At the LAK on r2SCAN geometries level, an O atom (neighbours Zn at 1.96 Å (which has 4 O), Zn at 2.02 Å (4 O), In at 2.12 Å (3 O), Zn at 2.13 Å (4 O); 3.42 Å from the defect) at an O vacancy (charge +1; the missing O was bonded to 1 In, 1 Ga and 1 Zn; nearest metals In at 1.8 Å, Zn at 2.0 Å, Ga at 2.8 Å, In at 3.6 Å and Zn at 4.0 Å) in low-density a-InGaZnO₄ model with ρ = 4.75 g·cm⁻³ (remark: not checked against measurements; a learned potential made the glass; this form is never the stable one in HSE06) shows an isotropic ¹⁷O hyperfine constant a_iso of -58.6 MHz, a ¹⁷O hyperfine coupling A_xx (smallest-magnitude principal value) of -40.7 MHz, a ¹⁷O hyperfine principal value (intermediate in magnitude) of -41.4 MHz and a largest-magnitude principal component of the oxygen-17 hyperfine interaction of -93.7 MHz.